[r²SCAN+rVV10] Au(001)/MgO(001) interface: interface distance d_int = 2.75 Å
[r²SCAN+rVV10 with HSE06 band edges] H-phase Ti2AlN(0001)/tetragonal La2O2Te(101) stack (remark: this method failed a lab check: a barrier's change between two metals on one substrate): Schottky barrier height for electrons = 0.812 eV, Schottky barrier height for holes = 1.81 eV
[DFT (r2SCAN)] NiAs-type SbTi: rigidity modulus = 48 GPa, tensile modulus = 122 GPa
[r²SCAN+rVV10] P-4m2 InGaSb2(100) [zincblende (110)] on Fm-3m PbTe(100): separation work = 0.372 J m⁻², smallest cross-interface atomic separation = 2.85 Å, interface dipole barrier = 0.498 eV
[r²SCAN+rVV10] cubic TiN(100) with a trigonal Ta2C(01-11) overlayer: separation work = 2.70 J m⁻², smallest cross-interface atomic separation = 2.17 Å, work function of the film minus that of the substrate = 1.70 eV
[r²SCAN+rVV10] monoclinic AlNbO4(001) with a tetragonal CdZnTe2(112) [zincblende (110)] overlayer, fit 2: separation work = 0.203 J m⁻², smallest cross-interface atomic separation = 2.04 Å, interface dipole barrier = 0.494 eV
[a dielectric-dependent hybrid with spin–orbit coupling] Ba0.5Pb0.5Hf0.75Ti0.25O3/LaScO3 on KNbO3(001) (remark: this method failed a lab check: barrier for electrons): ΔEc (second layer relative to the first layer) = 1.79 eV
[r²SCAN+rVV10] trigonal GeO2(01-11) with a cubic BaS(100) overlayer, fit 2: smallest cross-interface atomic separation = 1.73 Å
[r²SCAN+rVV10 with HSE06 band edges] trigonal Ge2Sb2Te5(0001) on cubic Si(111): ΔEv (film relative to the substrate) = 0.411 eV, ΔEc (film relative to the substrate) = -0.372 eV
[r²SCAN+rVV10] Sr3Al2P4 [C2/c]: cell volume per atom = 25 Å³/atom
[r²SCAN+rVV10] cubic RuTe2(110) with a cubic Ir(110) overlayer: smallest cross-interface atomic separation = 2.45 Å, interface dipole barrier = 0.524 eV
[r²SCAN+rVV10] tetragonal ZnGa2Se4(001) with a tetragonal FePt(001) overlayer, fit 3: smallest cross-interface atomic separation = 2.36 Å, interface dipole barrier = -0.420 eV